First-principles data

- CoFe$_2$Ni (space group Pmmm): PET-OMat-S (machine-learned potential) (remark: without LO-TO splitting) maximum zone-center phonon frequency (no LO-TO splitting) 284 1/cm
- CLaLi$_3$Se (space group P3m1): SevenNet-0 (machine-learned potential) (remark: without LO-TO splitting) maximum zone-center phonon frequency (no LO-TO splitting) 575 1/cm
- InBP2 (space group P3m1): DFT-PBEsol (remark: without LO-TO splitting) maximum zone-center phonon frequency (no LO-TO splitting) 699 1/cm
- InAlO3 (space group R3c): MACE-MPA-0+D3(BJ) (machine-learned potential) (remark: without LO-TO splitting) maximum zone-center phonon frequency (no LO-TO splitting) 673 1/cm
- HfN$_2$Nb (space group P$\bar{6}$m2): PET-OMat-S (machine-learned potential) (remark: without LO-TO splitting) maximum zone-center phonon frequency (no LO-TO splitting) 635 1/cm
- NaSScTe (space group R3m): DFT (LDA) (remark: doubtful; without LO-TO splitting) maximum zone-center phonon frequency (no LO-TO splitting) 303 1/cm
- Au3AgIn (space group P3m1): PET-OMAD-S (machine-learned potential) (remark: without LO-TO splitting) maximum zone-center phonon frequency (no LO-TO splitting) 157 1/cm
- Al$_7$Co (space group C2/m): DFT-PBEsol (remark: without LO-TO splitting) maximum zone-center phonon frequency (no LO-TO splitting) 417 1/cm
- Al$_2$AsP (space group R3m): PET-OMAD-S (machine-learned potential) (remark: without LO-TO splitting) maximum zone-center phonon frequency (no LO-TO splitting) 437 1/cm
- In4AlAs5 (space group R3m): PET-MAD-S 1.6 (machine-learned potential) (remark: without LO-TO splitting) maximum zone-center phonon frequency (no LO-TO splitting) 364 1/cm
- MoSi$_4$W (space group Cmmm): PET-MAD-S 1.6 (machine-learned potential) (remark: without LO-TO splitting) maximum zone-center phonon frequency (no LO-TO splitting) 438 1/cm
- YNbO$_4$ (yttrium niobate) (space group P2/c): MACE-MPA-0 (machine-learned potential) (remark: without LO-TO splitting) maximum zone-center phonon frequency (no LO-TO splitting) 756 1/cm; vs expt.: YNbO4 (M fergusonite (monoclinic), C2/c): highest zone-centre phonon = 832 cm⁻¹ (Raman-active modes only, Raman spectroscopy)
- Ag$_2$Li (space group P$\bar{3}$m1): PET-OMat-S (machine-learned potential) (remark: without LO-TO splitting) maximum zone-center phonon frequency (no LO-TO splitting) 359 1/cm
- MoS$_3$Se$_3$W$_2$ (space group Cm): MACE-MPA-0+D3(BJ) (machine-learned potential) (remark: without LO-TO splitting) maximum zone-center phonon frequency (no LO-TO splitting) 418 1/cm
- NiPtRu$_2$ (space group P3m1): PET-OMat-S (machine-learned potential) (remark: without LO-TO splitting) maximum zone-center phonon frequency (no LO-TO splitting) 271 1/cm
- C$_2$Hf$_3$N (space group I4/mmm): PET-OMat-S (machine-learned potential) (remark: without LO-TO splitting) maximum zone-center phonon frequency (no LO-TO splitting) 615 1/cm